Computed values

Formula & System & Theory & Remark & Result \\
\hline
α-cristobalite SiO₂(101) with 4.9 Q3 silanols (single Si-OH) per nm² & reaction O-SiH3* + H2O + H2O → O-SiH2(OH)* + H2 + H2O (co-reactant's ligand exchange; following O-H* + SiH3(NiPr2) → O-SiH3* + HNiPr2; the grafted Si is bonded to one O of the surface), 1.63 nm² cell & HSE06-D3(BJ)//r2SCAN+rVV10 & r2SCAN+rVV10 missed its lab check on barriers; a higher saddle may lie on the way & activation energy from the adsorbed state 1.35 eV; saddle-point energy relative to the separated reactants -0.02 eV; reverse barrier height with respect to the products in their adsorbed state 1.66 eV \\
H-passivated Si(100)-(2×1), each dimer atom bonded to one H & reaction Si-H* + SiH2(NEt2)2 → Si-SiH2(NEt2)* + HNEt2 (ligand exchange on a hydrogen-ended surface), 1.18 nm² cell & ωB97M-V//r2SCAN+rVV10 & not checked against measurements; a higher saddle may lie on the way; a lower path may exist; crowded by its periodic images; the saddle covers only part of the step; the saddle may be that of another motion & activation energy from the adsorbed state 1.10 eV; saddle-point energy relative to the separated reactants 0.32 eV; overall barrier height, largest energy difference between any state and a later, higher one, counting desorption 1.10 eV \\